Computed values

amorphous SiO2 of low density, one Ar atom, at one cell's bottleneck, in a ring of 9 Si and 9 O atoms, centred 2.61 Å from the nearest atom of the undisturbed glass, closest contact Ar to O 2.83 Å / PBE0-D3(BJ) on r2SCAN+rVV10 geometries (remark: not checked against measurements; the glass is a bond-switching model) / barrier to permeation (highest point of the easiest path through the glass, relative to the free gas): 0.10 eV / barrier to diffusion (highest point of the easiest path through the glass, relative to the lowest site): 0.32 eV
porous organosilica glass (SiCOH) with Me/Si = 2/3 (simulation cell: Si₂₇C₁₈O₄₅H₅₄), one H2 molecule, at one cell's bottleneck, centred 2.56 Å from the nearest atom of the undisturbed glass, closest contact H to H 2.64 Å / rev-vdW-DF2 on r2SCAN+rVV10 geometries (remark: not checked against measurements; the glass is a bond-switching model) / barrier to permeation (highest point of the easiest path through the glass, relative to the free gas): -0.08 eV / barrier to diffusion (highest point of the easiest path through the glass, relative to the lowest site): 0.03 eV